## ZrNi<sub>4</sub>Al<sub>3</sub> [R-3m]
r²SCAN results
formation enthalpy: -0.59 eV/atom

## La<sub>2</sub>CuGeN [P2<sub>1</sub>/m]
r²SCAN results
formation enthalpy: -0.98 eV/atom